Calculated properties

Ba4AsSe2F (P2/m) / HSE06 / calculated E_g^dir: 1.362 eV
Pt5In (P-62m) / PET-OMat-S (machine-learned potential) / cell volume per atom: 16.4 Å³ per atom
monoclinic Na2TiCrSe4 (P2/m, #10) / MACE-MPA-0 (machine-learned potential) (remark: without LO-TO splitting) / top zone-centre optical mode: 236 cm^-1
trigonal Ga7AlN4P4 (P3m1, #156) / PET-OMat-S (machine-learned potential) / lowest Γ-point phonon frequency excluding acoustic modes (imaginary reported as negative): 41.60 cm^-1
monoclinic Ba2SnGe (C2, #5) / vdW-DF2 / calculated bandgap energy: 0.00 eV
trigonal NbWS3Te (P3m1, #156) / LDA / electronic density of states near the Fermi level (within about 0.2 eV): 0.475 states/eV per atom
MgZn4O5 (I-4m2) / LDA / E_f: -1.97 eV atom⁻¹
monoclinic Ba3Sr3S2Se4 (C2, #5) / r²SCAN / reciprocal of the direction-averaged inverse hole effective mass: 0.609 m₀ / maximum zone-centre vibrational frequency of the computational cell: 200.0 cm^-1 / mixing energy relative to Ba3SSe2 and Sr3SSe2 in the Immm structure: 16.82 meV/atom